Computed values

MoReS2Te2 (Imm2), +2% biaxial strain in the (010) plane, other dimensions held by DFT-r2SCAN (remark: doubtful) → density of states within about 0.4 eV of the Fermi energy 0.401 states/eV per atom
TaNb2N3 (Amm2, #38), -2% uniaxial deformation along [100] by DFT-PBEsol → density of states within about 0.4 eV of the Fermi energy 0.214 states/eV per atom
ordered FeSn0.25Ge1.75 (Amm2, #38) by DFT-PBE → density of states within about 0.4 eV of the Fermi energy 0.534 states/eV per atom, spin polarization near E_F -27.24 %, largest on-site spin moment 1.275 Bohr magnetons
TiMoN2 (P-6, #174), +2% uniaxial deformation along [11-20] by MS2 (remark: doubtful) → density of states within about 0.4 eV of the Fermi energy 0.210 states/eV per atom
V2Al5 (P4/mbm), +1% biaxial strain in the (001) plane by rev-vdW-DF2 → density of states within about 0.4 eV of the Fermi energy 0.602 states/eV per atom
TaNb3W4Mo4 (Cm, #8), +3% [100] uniaxial strain, lateral dimensions fixed by DFT-PBE (remark: doubtful: the k-mesh, or the interpolation on it, may be too coarse) → density of states within about 0.4 eV of the Fermi energy 0.593 states/eV per atom
LiCo2S2O2 (Cm, #8) by DFT-PBEsol (remark: doubtful) → density of states within about 0.4 eV of the Fermi energy 0.575 states/eV per atom
TaNb6C7 (R-3m, #166), at the lattice parameters of TaNb6N7 by r²SCAN+SOC → density of states within about 0.4 eV of the Fermi energy 0.338 states/eV per atom